[VO<sub>2</sub>(C<sub>3</sub>H<sub>2</sub>O<sub>4</sub>)(H<sub>2</sub>O)]- (solvent: water), trigonal bipyramidal, singlet, ligand bound by 2 carboxyl O; ligand, in any protonation state: malonate by B3LYP-D4/C-PCM with 12 explicit outer waters => mean bond length from V to the ligand's carboxyl O 1.947 Å, mean bond length from V to oxo 1.627 Å, mean bond length from V to water 2.047 Å, number of hydrogen bonds donated to the outer waters 2, number of hydrogen bonds accepted from the outer waters 6